WC gives Sn substituting for Si (site 4 of 4) in Ti3Mo2Si3 in Amm2 (16.7% Sn) a DOS near E_F (about ±0.4 eV) of 0.738 states/eV per atom. DFT-LDA gives Au1 Ba1 Ge1 Zn2 in I4mm a DOS near E_F (about ±0.4 eV) of 0.384 states/eV per atom. r2SCAN meta-GGA gives a neutral Cu-on-Pd antisite (site 2 of 4) in Zr2Pd9Cu in P4/mmm (24-atom cell) a DOS near E_F (about ±0.4 eV) of 0.486 states/eV per atom. DFT (PBEsol) gives a Mg_Al center in L10 titanium monoaluminide (12.5% Mg-doped) a DOS near E_F (about ±0.4 eV) of 0.940 states/eV per atom. BEEF-vdW predicts that a Fe_Pb center (site 2 of 2) in Ni1 O6 Pb2 Pt1 in R3 (1/6 substitution) (remark: not the ground state) has a DOS near E_F (about ±0.4 eV) of 0.344 states/eV per atom, a spin polarization ratio near the Fermi energy of -21.73 %, a net μ_spin per cell of 10.21 μB and a maximum atom-resolved spin moment of 3.875 μB. AM05 gives a neutral Si-on-Ir antisite in IrRhZnSi in F-43m (64-atom cell) a DOS near E_F (about ±0.4 eV) of 0.447 states/eV per atom. rVV10 gives a Re_Ti center in L12 TiRh₃ (25% Re-doped) a DOS near E_F (about ±0.4 eV) of 0.698 states/eV per atom. r2SCAN meta-GGA predicts that Nb2 Si6 Ti1 in C222 has a DOS near E_F (about ±0.4 eV) of 0.268 states/eV per atom, a G_VRH of 144.2 GPa, a Hill-averaged Young's modulus of 338.6 GPa, a ν (Hill average) of 0.174, an isotropic aggregate V_P of 8.411 km/s and an isotropic aggregate V_S of 5.285 km/s. HSE06 hybrid DFT gives a Ta_Pd center in palladium (6.25% Ta-doped) a DOS near E_F (about ±0.4 eV) of 0.883 states/eV per atom. DFT (PBEsol) predicts that a Pb_Sn center (8-fold site) in Sn4 Zr5 in P6₃/mcm (12.5% Pb-doped) has a DOS near E_F (about ±0.4 eV) of 0.594 states/eV per atom. HSE06 hybrid DFT gives a Hᵢ⁰ center in Ba2 Ge1 Pt6 Sn1 in C2/m (supercell size: 30 atoms) a DOS near E_F (about ±0.4 eV) of 0.279 states/eV per atom. BEEF-vdW gives Cu2 Ge1 Sn1 Y2 in P3m1 (remark: doubtful) a DOS near E_F (about ±0.4 eV) of 0.217 states/eV per atom. TASK gives URuAl in P-62m a DOS near E_F (about ±0.4 eV) of 1.217 states/eV per atom, a spin polarization ratio near the Fermi energy of 45.42 % and a maximum atom-resolved spin moment of 2.349 μB. r2SCAN+rVV10 gives Ni1 P1 Ta4 in P4/mcc a DOS near E_F (about ±0.4 eV) of 0.665 states/eV per atom. DFT (PBEsol) predicts that Nb1 Se3 Te1 Zr1 in Pm has a DOS near E_F (about ±0.4 eV) of 0.523 states/eV per atom. HSE06 hybrid DFT predicts that As1 La2 O2 P1 Pd2 in P4mm has a DOS near E_F (about ±0.4 eV) of 0.300 states/eV per atom. SOGGA11 gives a V_C⁰ center (site 5 of 6) in C6 Nb3 Si2 W1 in P3m1 (supercell size: 36 atoms) a DOS near E_F (about ±0.4 eV) of 0.468 states/eV per atom. r2SCAN+SOC predicts that Ga5 Rh6 Sc1 in C2/m has a DOS near E_F (about ±0.4 eV) of 0.354 states/eV per atom. r2SCAN meta-GGA gives a V_Pd⁰ center in Ag1 Ca2 Pd3 in R3̄m (supercell size: 24 atoms) a DOS near E_F (about ±0.4 eV) of 0.383 states/eV per atom. MGGAC gives LiLaSn2 in Cmcm a DOS near E_F (about ±0.4 eV) of 0.254 states/eV per atom. LDA (VWN) gives a neutral Ga-on-Nb antisite in NbZn2Ga in P4/mmm (32-atom cell) a DOS near E_F (about ±0.4 eV) of 0.246 states/eV per atom. HSE06 hybrid DFT gives SrCo2GeP in I4mm a DOS near E_F (about ±0.4 eV) of 0.287 states/eV per atom. r2SCAN meta-GGA predicts that B1 Ir2 La1 Zn2 in P4/mmm has a DOS near E_F (about ±0.4 eV) of 0.266 states/eV per atom. rVV10 gives a neutral Li interstitial in Sb3AsTe3 in C2/m (42-atom cell) a DOS near E_F (about ±0.4 eV) of 0.348 states/eV per atom.